Computed values

| Crystal | Case | Method | Remark | Initial-state energy relative to the isolated neutral passivated site and gas-phase H₂O [eV] |
|---|---|---|---|---|
| SiO₂ on a Si(001) substrate (model #3) | Si dangling bond (backed by three Si, a centre of the Pb family) near the interface, 0.9 Å into the Si from interface 1, total charge 0, reaction: Si-H + H2O → Si-OH + H2 | RPBE | one path at one site in one model; the reactants have a lower arrangement; not checked against measurements | 0.74 |